1. TiMn₂Se₆ in P3̄m1, at 2 gigapascals: rev-vdW-DF2 magnetic moment 0.59 μ_B/atom
2. Mn₃CoPtNi₇ in Pmm2: HSE06 hybrid DFT magnetic moment 1.55 μ_B/atom
3. Co₃PtCu₃ in R3m: WC magnetic moment 0.73 μ_B/atom
4. Mo2Pt2Se5Te3 in Pm, on the lattice of Hf2Pt2Se5Te3: r2SCAN+rVV10 magnetic moment 0.18 μ_B/atom
5. LaMnTiSi₂ in I4̄m2: DFT (PBEsol) magnetic moment 0.28 μ_B/atom
6. AmAs in R-3m: DFT (PBEsol) (remark: not the ground state) magnetic moment 0.00 μ_B/atom
7. TaRuCoGa in F4̄3m: r2SCAN meta-GGA magnetic moment 0.25 μ_B/atom
8. Fe₇Pt in I4/mmm: HSE12s magnetic moment 2.74 μ_B/atom